crystal, case, theory, remark, result
"Si(100)-(2×1), with one F on each dimer atom", "etch step (*Si)2SiF2 + H2O(g) → (*Si)SiF2(OH) + *SiH (H2O breaking the Si-Si back bond; once the site has reacted with 1 F2), 1.18 nm² cell", r²SCAN+rVV10, -, "Δμ⊥ per cell (initial surface → TS, outward positive) 0.34 e Å; transition-state Hirshfeld charge of the reacting oxygen atom -0.12 e; transition-state Hirshfeld charge of the reacting hydrogen atom 0.15 e; μ⊥(products adsorbed) − μ⊥(initial surface) per cell, positive toward the vacuum 0.11 e Å"
amorphous SiO2 with 4.1 F per nm², "etch step (*O)2SiF2 + FNO(g) → (*O)SiF3 + *ONO (FNO breaking the Si-O back bond), at the Si that starts bonded to F at 1.56, F at 1.58, O at 1.60 and O at 1.61 Å, whose 1.61 Å bond breaks, 1.45 nm² cell", r²SCAN+rVV10, "one patch of a glass that a learned potential made; one site of one small amorphous model; the surface is metastable, as it has a lower form", "μ⊥(products adsorbed) − μ⊥(initial surface) per cell, positive toward the vacuum 0.06 e Å"